DFT-r2SCAN predicts that Cs₄Na₃NbAs₄ in P4̄2m, No. 111 has a computed energy gap of 1.3 eV.
Boltzmann equation in r2SCAN gives LiRhF₄ in Cmmm, No. 65 (temperature: 300) a κl,avg (300 K, phonon BTE, r2SCAN) of 11.48 W m⁻¹ K⁻¹.
isotropic Eliashberg theory in r2SCAN predicts that Nb2BeGe in P21/m has a Tc obtained from the isotropic Eliashberg equations with the r²SCAN functional of 0.0 K.
r2SCAN+rVV10 gives KAu3Te2 in P-3m1 a volume per atom of 31 A^3/atom.